* monoclinic Li₅₉AuNb₁₂O₆₀ (P2/m): DFT (r2SCAN) magnetization M 0.00 μ_B/atom
* monoclinic LiY₂AgTe₄ (P2₁): hybrid DFT (HSE06) computed energy gap 1.48 eV